Calculated properties

An N atom (bonded to 2 C and Hf, and to Ge of the surface; one of 2 alike) of intact adsorbed Hf(NMe2)4 on clean Ge(100)-p(2×2) with buckled dimers (areal coverage of 0.78 per square nanometer) was studied in r²SCAN on r²SCAN+rVV10 geometries, where its Bader atomic charge q(N) in the electronic ground state equals -1.28 e, its net Bader charge of the core-ionized nitrogen atom, core-hole charge included equals -1.23 e and its Bader electron gain ΔN of the adsorbate in response to core ionization (overestimates the transferred charge) equals 0.32. Within r²SCAN on r²SCAN+rVV10 geometries, an N atom (in a molecule with no bond to the surface; bonded to H and 2 C) of intact adsorbed pyrrole on clean Cu(111) (areal coverage of 1.14 per square nanometer) is found to have a Bader atomic charge q(N) in the electronic ground state of -1.36 e.